Simulation summary

Calculations on rhombohedral GaSiTe in R-3m, No. 166 with r²SCAN+rVV10 yield a κL along the highest-κ direction at room temperature (r2SCAN, BTE) of 33.66 W/(m·K).
With r2SCAN, we obtain for Mg2HgCdSe4 in I-42m a κL along the highest-κ direction at room temperature (r2SCAN, BTE) of 2.53 W/(m·K).
With r²SCAN+rVV10, we obtain for trigonal Ca₂In₂SeS₄ in P-3m1, No. 164 a κL along the highest-κ direction at room temperature (r2SCAN, BTE) of 9.85 W/(m·K).
With r2SCAN, we obtain for SrBe3O4 in P-62c a κL along the highest-κ direction at room temperature (r2SCAN, BTE) of 9.45 W/(m·K).
With r2SCAN, we obtain for tetragonal CdBeS₂ in I-42d, No. 122 a κL along the highest-κ direction at room temperature (r2SCAN, BTE) of 9.90 W/(m·K).
Calculations on anatase TiO2 in I41/amd with r2SCAN yield a κL along the highest-κ direction at room temperature (r2SCAN, BTE) of 11.93 W/(m·K).
Calculations on orthorhombic barium silicide in Pnma, No. 62 with r2SCAN yield a κL along the highest-κ direction at room temperature (r2SCAN, BTE) of 1.59 W/(m·K).
With r2SCAN, we obtain for CaZnO2 in Pnma a κL along the highest-κ direction at room temperature (r2SCAN, BTE) of 5.31 W/(m·K).